Q: What does r2SCAN+rVV10 shifted to the HSE06 gap give for NBrCl (space group No. 2)?
A: The zero-frequency electronic refractive index is 2.00, the electronic dielectric constant is 3.99, the n at 589 nm is 2.10, the birefringence Δn at long wavelengths is 0.848, the birefringence at a wavelength of 589 nm is 1.013 and the reciprocal dispersive power is 12.

Task: estimate the r2SCAN shifted to the HSE06 gap result for TiSrLi<sub>2</sub>O<sub>4</sub> (space group No. 152).
Answer: zero-frequency electronic refractive index 1.83, electronic dielectric constant 3.34, n at 589 nm 1.86, birefringence Δn at long wavelengths 0.001, birefringence at a wavelength of 589 nm 0.000 and reciprocal dispersive power 39